First-principles data

At the PBEsol level, Ba2MgCu (space group R3m) shows a c13 of 7.42 GPa, a c33 of 16.26 GPa, a c44 of 5.63 GPa, a ħω_p (directional average) of 3.161 eV, a ħω_p,ab of 3.435 eV and a ħω_p,c of 2.526 eV.
At the BLYP level, VNi2Si2 (space group I4/mmm) shows a theoretical band-gap energy of 0.0 eV.
According to HSE06, MgZrAg (space group P6_3/mmc) has a mean density of states in a window of roughly ±0.2 eV centred on EF of 0.510 states/eV per atom.
According to PBEsol, HgTl2PbCl4 (space group C2/m) (-2% biaxial strain in the (100) plane) has an atomic volume of 29 A^3/atom.
According to PBEsol, HfTi3Sn2C6 (space group P3m1) (remark: doubtful) has a mh* (harmonic average over directions) of 0.667 m_0.
At the r²SCAN level, V4RhAu3 (space group I4/mmm) shows a theoretical band-gap energy of 0.0 eV.
According to r²SCAN, CsK2AsO4 (space group I-42m) (at 2.5 GPa) (remark: doubtful: two programs disagree under PBEsol) has a distance from arsenic to the closest atom in its first coordination shell of 1.696 Å and a longest As–X distance (X = first-shell neighbor) of 1.696 Å.
At the PBEsol level, SnTiGe2Te2 (space group P4mm) (uniaxial [001] strain of +1.2%) shows a mean density of states in a window of roughly ±0.2 eV centred on EF of 0.438 states/eV per atom, a strain-induced change in total energy of 0.730 meV/atom and an axial stress under uniaxial loading (tensile positive) of 0.847 GPa.